Tb2Pt12Si7 (space group P-3, no. 147), carbon interstitial by DFT-r2SCAN (remark: 4f moments left out) → binding energy of an extra carbon atom to the host lattice -2.76 eV, V(host + one C atom) − V(host) 7.2 Å3, M_tot(host cell + one C atom) − M_tot(host cell) 0.00 μB
MnFe6Co5 (space group Cmmm, no. 65), carbon interstitial by DFT-r2SCAN → binding energy of an extra carbon atom to the host lattice -1.10 eV, V(host + one C atom) − V(host) 5.4 Å3, M_tot(host cell + one C atom) − M_tot(host cell) -1.66 μB